formula  symmetry  system  measured  theory  work function [eV]
fluorite-type cobalt disilicide(1 1 0)  Fm3̄m  7.5 Å thick film  CoSi2 (Fm-3m): work function = 4.4 eV  PBEsol  5.0
Ag₂PdSn(0 0 1)  Pmmn  10.3 Å thick film  -  PBE  4.4
AgBiAsI  P3m1  (11-20) surface, 6.4 Å film  -  WC  4.8
MgZn2-type Ni₃SiW₂(101̄0)  -  8.2 Å thick film  -  r2SCAN  4.8